| compound | system | functional | remark | log10 of the equilibrium fractional coverage by the intact molecule, ignoring reactions (250 °C) |
|---|---|---|---|---|
| hydrogen-terminated silicon (110) surface with one H atom on each topmost Si | MoO2Cl2 adsorbed, 1.25 nm² supercell, gas pressure 10 Pa | transition-state theory on optB88-vdW//r2SCAN+rVV10 | not checked against measurements | -8.8 |